DFT results

We ran HSE06 on HgBiAs (space group P3m1) and found that its DOS near EF (about ±0.4 eV) is 0.207 states/eV per atom.